Calculated properties

Compound & Space group & System & Method & Remark & Formation energy [eV/atom] \\
\hline
MoVSe4 & Pm & sheet, 1 layer & r²SCAN+D3(BJ) & - & -0.7 \\
LaNiSiN & P4/nmm & - & LDA & doubtful: it includes the strain energy of another functional's geometry & -1.2 \\
tetragonal CoPt8 & I4/mmm & - & GGA-PBEsol & - & 0.0 \\
triclinic Ba2CaB2Se3S3 & P1 & - & PET-OMAD-S (machine-learned potential) & - & -1.3 \\
hexagonal Ti2CuAl3 & P63/mmc & - & HSE & doubtful & -0.4 \\
rhombohedral Rh2NiAl4 & R-3m & - & HSE & doubtful: it includes the strain energy of another functional's geometry & -1.0 \\
monoclinic LaCoAl & P21/c & - & SevenNet-l3i5 (machine-learned potential) & - & -0.4 \\
monoclinic CdMg4ZnTe6 & Cm & - & SevenNet-l3i5+D3(BJ) (machine-learned potential) & - & -0.7 \\
Ca3Ag2F8 & P2/m & - & LDA & doubtful: it includes the strain energy of another functional's geometry & -3.0 \\
CoGa2Al6 & P-62m & - & LDA & doubtful: it includes the strain energy of another functional's geometry & -0.2 \\
rhombohedral Zr4CuAu3AlGa3 & R3m & - & GGA-PBEsol & - & -0.5 \\
Ag2In5Sn & Cm & - & r²SCAN & doubtful: it includes the strain energy of another functional's geometry & 0.1 \\
orthorhombic AgPtCuAl5 & Cmcm & - & r²SCAN & - & -0.2 \\
Cu2HfS3 & P21/m & - & MS2 & doubtful: it includes the strain energy of another functional's geometry & -0.9 \\
Lu2Ge2O7 & C2/m & - & rSCAN & doubtful: it includes the strain energy of another functional's geometry & -2.9 \\
tetragonal ordered Ta0.5Nb0.5W2Mo & P-4m2 & - & r²SCAN & - & -0.1 \\